Formula & Space group & Theory & Remark & net magnetization [μ_B/atom] \\
\hline
Y6CrGe & Pmc21 & DFT-r2SCAN & - & 0.33 \\
Mg₂Y₂BaC₃ & R3̄m & DFT-r2SCAN & the magnetic order is undecided & 0.14 \\
VTaTi₂N₆ & P222₁ & DFT-r2SCAN & - & 0.00 \\
Zr₃Nd₂N₃ & P2₁/c & DFT-r2SCAN & 4f moments left out & 0.00 \\
VSrO₃ & P6₃/mmc & DFT-r2SCAN & the magnetic order is undecided & 0.00 \\
In₄Ba₆NOF₂₅ & Pm & DFT-r2SCAN & - & 0.00 \\
NiZnO₂ & Fd3̄m & r2SCAN+U & - & 0.00 \\
MnSnO4 & P21/c & r2SCAN+U & - & 0.00 \\